First-principles data

According to PBEsol on HSE06 geometries, Tc on Ge's site in rutile GeO2 [P42/mnm] (charge +1, spin 1, about C2h symmetry, nucleus: O with 1 Tc at 1.91 Å and 2 Ge at 1.91 to 1.95 Å, 1.91 Å from the atom with the most spin, mean of 2 alike) (remark: the ground state is unsure) has an isotropic ¹⁷O hyperfine coupling a of 0.38 MHz, an axial ¹⁷O hyperfine coupling b (A∥ = a + 2b) of 2.38 MHz, a quadrupole coupling eQVzz/h of ¹⁷O of 4.19 MHz and a net spin on the atom (in its Voronoi cell) of 0.074 electrons. According to PBEsol on HSE06 geometries, La on Hf's site next to Ta on Hf's site in HfO2 [Pca21] (charge -3, spin 1/2, about C1 symmetry, nucleus: O with 2 Hf at 2.03 to 2.09 Å and 1 Ta at 2.09 Å, 2.09 Å from the atom with the most spin) (remark: the electron may be partly the host's own) has an isotropic ¹⁷O hyperfine coupling a of -0.84 MHz, an axial ¹⁷O hyperfine coupling b (A∥ = a + 2b) of -3.80 MHz, a quadrupole coupling eQVzz/h of ¹⁷O of 2.26 MHz and a net spin on the atom (in its Voronoi cell) of 0.040 electrons. According to HSE, the Zr_{Mg} defect in B1 magnesia (charge 0, spin 1, about D4h symmetry, nucleus: O with 6 Mg at 2.10 to 2.11 Å, 3.64 Å from the atom with the most spin, mean of 8 alike) has an isotropic ¹⁷O hyperfine coupling a of -0.28 MHz, an axial ¹⁷O hyperfine coupling b (A∥ = a + 2b) of -0.25 MHz, a quadrupole coupling eQVzz/h of ¹⁷O of 0.05 MHz and a net spin on the atom (in its Voronoi cell) of 0.003 electrons. According to DD-PBE0 on HSE06 geometries, Ge on Zr's site next to a vacancy of O in monoclinic ZrO2 [P21/c] (charge -1, spin 1/2, on the O site with 3 Zr at a mean 2.09 Å, about C1 symmetry, nucleus: O with 3 Zr at 2.08 to 2.16 Å, 2.97 Å from the atom with the most spin) has an isotropic ¹⁷O hyperfine coupling a of -8.27 MHz, an axial ¹⁷O hyperfine coupling b (A∥ = a + 2b) of -1.22 MHz, a quadrupole coupling eQVzz/h of ¹⁷O of 1.94 MHz and a net spin on the atom (in its Voronoi cell) of 0.017 electrons. According to PBEsol on HSE06 geometries, the (Sn_{Si} + Li_{i}) complex in low quartz (silicon dioxide) (charge 0, spin 1/2, about C1 symmetry, nucleus: O with 1 Si at 1.60 Å, 1 Li at 1.86 Å and 1 Sn at 2.07 Å, 2.07 Å from the atom with the most spin) has an isotropic ¹⁷O hyperfine coupling a of -15.6 MHz, an axial ¹⁷O hyperfine coupling b (A∥ = a + 2b) of -1.70 MHz, a quadrupole coupling eQVzz/h of ¹⁷O of -4.50 MHz and a net spin on the atom (in its Voronoi cell) of 0.010 electrons. At the DD-PBE0 on HSE06 geometries level, the (Ga_{Al} + Cu_{i}) complex in corundum (aluminium oxide) (charge +3, spin 1, about C1 symmetry, nucleus: O with 4 Al at 1.91 to 2.12 Å and 1 Cu at 1.92 Å, 1.92 Å from the atom with the most spin, the higher in isotropic coupling's size of 2 such) shows an isotropic ¹⁷O hyperfine coupling a of -20.1 MHz, an axial ¹⁷O hyperfine coupling b (A∥ = a + 2b) of -14.9 MHz, a quadrupole coupling eQVzz/h of ¹⁷O of -3.49 MHz and a net spin on the atom (in its Voronoi cell) of 0.154 electrons. At the HSE level, the (O_{P} + v_{In}) complex in zinc-blende indium(III) phosphide [F-43m, no. 216] (charge -1, spin 1/2, about Cs symmetry, nucleus: O with 3 In at 2.18 Å, part of the defect, 4.82 Å from the atom with the most spin) shows an isotropic ¹⁷O hyperfine coupling a of 0.22 MHz, an axial ¹⁷O hyperfine coupling b (A∥ = a + 2b) of -0.13 MHz, a quadrupole coupling eQVzz/h of ¹⁷O of 7.27 MHz, a field-gradient asymmetry η of 0.03 and a net spin on the atom (in its Voronoi cell) of 0.001 electrons. At the PBEsol on HSE06 geometries level, the (B_{C} + O_{C}) complex in diamond (carbon) (charge 0, spin 1/2, about Cs symmetry, nucleus: O with 2 C at 1.48 Å and 1 B at 1.58 Å, part of the defect, 2.1 Å from the atom with the most spin) shows an isotropic ¹⁷O hyperfine coupling a of -190 MHz, an axial ¹⁷O hyperfine coupling b (A∥ = a + 2b) of -13.1 MHz, a quadrupole coupling eQVzz/h of ¹⁷O of 10.8 MHz and a net spin on the atom (in its Voronoi cell) of 0.096 electrons. According to r2SCAN on HSE06 geometries, the As_{Ga} defect in beta-gallia [C2/m, no. 12] (charge +1, spin 1/2, on the Ga site with 4 O at a mean 1.84 Å, about Cs symmetry, nucleus: O with 1 As at 1.80 Å and 2 Ga at 1.96 Å, 1.8 Å from the atom with the most spin) (remark: this charge is never the stable one; in a test radical the isotropic part was over 25% off the all-electron value) has an isotropic ¹⁷O hyperfine coupling a of -164 MHz and an axial ¹⁷O hyperfine coupling b (A∥ = a + 2b) of -32.6 MHz. At the PBEsol on HSE06 geometries level, the La_{Zr} defect in zircon-type ZrSiO4 (charge 0, spin 1/2, about C1 symmetry, nucleus: O with 1 Si at 1.59 Å, 1 Zr at 2.13 Å and 1 La at 2.46 Å, 2.43 Å from the atom with the most spin) (remark: the defect's images may have set the spin's place) shows an isotropic ¹⁷O hyperfine coupling a of -2.75 MHz, an axial ¹⁷O hyperfine coupling b (A∥ = a + 2b) of -17.4 MHz, a quadrupole coupling eQVzz/h of ¹⁷O of 3.39 MHz and a net spin on the atom (in its Voronoi cell) of 0.105 electrons. According to DD-PBE0 on HSE06 geometries, the (F_{O} + La_{Zr}) complex in ordered Hf0.5Zr0.5O2 [Pc, no. 7] (polar orthorhombic phase, Hf and Zr in alternate (001) planes, charge -1, spin 1/2, on the O site with 1 Hf and 2 Zr at a mean 2.11 Å, about C1 symmetry, nucleus: O with 2 Zr at 2.01 to 2.21 Å and 1 Hf at 2.08 Å, 2.21 Å from the atom with the most spin) (remark: this charge is never the stable one) has an isotropic ¹⁷O hyperfine coupling a of -4.20 MHz, an axial ¹⁷O hyperfine coupling b (A∥ = a + 2b) of -3.40 MHz, a quadrupole coupling eQVzz/h of ¹⁷O of 1.86 MHz and a net spin on the atom (in its Voronoi cell) of 0.052 electrons. According to PBEsol on HSE06 geometries, the (Al_{Ti} + F_{O}) complex in anatase titania (charge +1, spin 1/2, about C1 symmetry, nucleus: O with 3 Ti at 1.92 to 1.99 Å, 2.73 Å from the atom with the most spin) (remark: a lower, rearranged state exists) has an isotropic ¹⁷O hyperfine coupling a of -6.34 MHz, an axial ¹⁷O hyperfine coupling b (A∥ = a + 2b) of -9.67 MHz, a quadrupole coupling eQVzz/h of ¹⁷O of -1.06 MHz and a net spin on the atom (in its Voronoi cell) of 0.062 electrons. At the r2SCAN on HSE06 geometries level, the Ca_{Sn} defect in rutile stannic oxide [P42/mnm, no. 136] (charge 0, spin 1, about C2v symmetry, nucleus: O with 2 Sn at 2.13 to 2.14 Å and 1 Ca at 2.38 Å, with the most spin, mean of 2 alike) (remark: in a test radical the isotropic part was over 25% off the all-electron value) shows an isotropic ¹⁷O hyperfine coupling a of -46.1 MHz and an axial ¹⁷O hyperfine coupling b (A∥ = a + 2b) of -57.9 MHz. At the r2SCAN on HSE06 geometries level, Mg on In's site next to N on O's site in bixbyite In2O3 [Ia-3] (charge +1, spin 1/2, on the In site with 6 O at a mean 2.19 Å, about C1 symmetry, nucleus: O with 1 Mg at 2.03 Å and 3 In at 2.13 to 2.23 Å, 3.16 Å from the atom with the most spin) (remark: in a test radical the isotropic part was over 25% off the all-electron value) shows an isotropic ¹⁷O hyperfine coupling a of -7.64 MHz and an axial ¹⁷O hyperfine coupling b (A∥ = a + 2b) of -3.95 MHz. According to DD-PBE0 on HSE06 geometries, the Fe_{Hf} defect in hafnium orthosilicate (HfSiO4) [I41/amd, no. 141] (charge +1, spin 7/2, about C1 symmetry, nucleus: O with 1 Si at 1.63 Å, 1 Fe at 1.98 Å and 1 Hf at 2.26 Å, 1.98 Å from the atom with the most spin) has an isotropic ¹⁷O hyperfine coupling a of -12.1 MHz, an axial ¹⁷O hyperfine coupling b (A∥ = a + 2b) of -1.48 MHz, a quadrupole coupling eQVzz/h of ¹⁷O of -3.58 MHz and a net spin on the atom (in its Voronoi cell) of 0.102 electrons. At the r2SCAN on HSE06 geometries level, the Mn_{La} defect in A-lanthanum(III) oxide (charge 0, spin 2, about C1 symmetry, nucleus: O with 3 La at 2.28 to 2.34 Å, 3.15 Å from the atom with the most spin) (remark: in a test radical the isotropic part was over 25% off the all-electron value) shows an isotropic ¹⁷O hyperfine coupling a of -2.08 MHz and an axial ¹⁷O hyperfine coupling b (A∥ = a + 2b) of -0.86 MHz.